Simulation summary

| Formula | Case | Functional | Remark | Free-surface segregation energy (substitutional, bulk MoSi2 reference, solute on the MoSi2 fracture face, negative = binding) [eV] |
|---|---|---|---|---|
| Ru substituting for Si at the tetragonal MoSi2(110)/Ti-terminated TiN(111) coincidence interface | area per solute 0.71 nm², supercell with 4:9 surface cells, rotation angle 0.1°, in-plane strains in TiN of 0.9% and 0.6% | r2SCAN | not checked against measurements; an idealized interface, with no sites tried inside the TiN; may not be fully relaxed; the conductor would break within itself first | -3.38 |